Simulation summary

Calculations on Zr2Mn3Ge in P63/mmc with r2SCAN yield an average energy of a set of vacancies of 2.27 eV.

With r2SCAN+rVV10, we obtain for the (001) surface of LiInSe2 in P-4m2 (remark: may be polar) a surface energy per unit area of 1.10 J/m^2.

With r2SCAN, we obtain for ScTiO in P4/nmm a crystallographic density Dx of 4.51 g/cm3, a formation energy with respect to competing phases of 29 meV per atom, a crystal binding energy relative to isolated atoms of 5.97 eV atom⁻¹ and a total DOS at the Fermi energy of 0.61 per eV per atom.

Calculations on ThSi in Fm-3m with r2SCAN+rVV10 yield a magnetization M of 0.00 μB/atom.

With HSE06+D3, we obtain for a neutral Te vacancy in In5SnSb3Te in P1 a total magnetic moment change ΔM upon vacancy formation of 0.00 Bohr magnetons.

Calculations on LuPa3N4(001) surface in P4/nmm with PBEsol yield a surface energy per unit area of 1.62 J/m^2.

Calculations on Th3AsN3 in R-3 with HSE06 yield a calculated minimum vertical gap between the valence and conduction bands of 1.09 eV and a calculated band gap including spin-orbit coupling of 1.00 eV.

Calculations on Ba4Al6O12Te(110) surface in I-43m with r2SCAN yield an ionization energy of 4.15 eV.

Calculations on CsC7Bi3 in P-6 with r2SCAN+rVV10 yield a formation energy per atom of -0.05 eV atom⁻¹.

Calculations on InGaSe3 in R3m with r2SCAN+rVV10 yield a modulus of elasticity in shear of 20 GPa and an elastic modulus (E) of 51 GPa.

Calculations on Na2NbSi4O11(001) surface in I4/m with r2SCAN (remark: may be polar) yield a surface energy per unit area of 1.16 J/m^2.

With r2SCAN, against HSE06's band edges, we obtain for Ni incorporated on the Cu sublattice (Ni_Cu) in RbCu3Te2 in P-3m1 a donor ionization energy of 1.74 eV, a depth of the impurity acceptor level above the top of the valence band of 1.47 eV and a depth of the defect's deepest level from the nearer band edge of 0.65 eV.

Calculations on the (131) surface of Ta3NbSi2 in Fmm2 with r2SCAN yield a surface energy per unit area of 2.69 J/m^2.

Calculations on Nb5S8 in P312 with r2SCAN+rVV10 yield a volume per atom of 18.5 Å3/atom.

With r2SCAN, we obtain for La5Bi3(0001) surface in P63/mcm a r2SCAN molecular adsorption energy of CH4 of -0.16 eV.

Calculations on LiTl4F5 in I4/m with r2SCAN yield a volume per atom of 18.2 Å3/atom.